DFT results

compound, symmetry, system, functional, surface energy σ [J m⁻²]
HfO2, P42/nmc, "(100) surface, 9.0 Å film", r2SCAN, 1.72